{"compound": "reaction Ru(hfac)(CO)2* → Ru(hfac)(CO)* + CO* on Ru(0001)", "system": "hfac: hexafluoroacetylacetonate", "method": "harmonic transition-state theory on optB88-vdW//rev-vdW-DF2", "remark": "the same calculation in rev-vdW-DF2 missed its lab check on barriers", "log10 of the forward rate constant in s⁻¹ (200 °C)": 7.8, "log10 of the forward rate constant in s⁻¹ (300 °C)": 8.8, "log10 of the forward rate constant in s⁻¹ (400 °C)": 9.5, "log10 of the backward rate constant in s⁻¹ (300 °C, per site at unit coverages)": 8.2}
{"compound": "Mo(CO)(NO)(ads) → Mo(NO)(ads) + CO(ads) on Mo(321)", "method": "harmonic transition-state theory on RPBE//rev-vdW-DF2", "remark": "a lower path, on which other bonds change too, may exist", "log10 of the forward rate constant in s⁻¹ (200 °C)": 2.7, "log10 of the forward rate constant in s⁻¹ (300 °C)": 4.5, "log10 of the forward rate constant in s⁻¹ (400 °C)": 5.8}
{"compound": "reaction RhCp(CO)2* → RhCp(CO)* + CO* on Rh(111) precovered with 12.7 H per nm²", "system": "surface cell area 1.57 nm²", "method": "harmonic transition-state theory on rev-vdW-DF2", "remark": "this method missed its lab check on clean surfaces' barriers; may be too fast, as any rise to the separated fragments isn't counted", "log10 of the forward rate constant in s⁻¹ (200 °C)": 12.0, "log10 of the forward rate constant in s⁻¹ (300 °C)": 12.2, "log10 of the forward rate constant in s⁻¹ (400 °C)": 12.3, "log10 of the reaction probability per collision from the gas (300 °C, if the layer doesn't block it)": 0.0}
{"compound": "NH decomposition (NH* → H* + N*) over Ir(111) already covered by 7.8 NH per nm²", "system": "surface cell area 1.03 nm²", "method": "harmonic transition-state theory on r2SCAN+rVV10//rev-vdW-DF2", "remark": "the same calculation in rev-vdW-DF2 missed its lab check on clean surfaces' barriers", "log10 of the forward rate constant in s⁻¹ (200 °C)": 3.5, "log10 of the forward rate constant in s⁻¹ (300 °C)": 5.2, "log10 of the forward rate constant in s⁻¹ (400 °C)": 6.5, "log10 of the backward rate constant in s⁻¹ (300 °C, per site at unit coverages)": 2.2}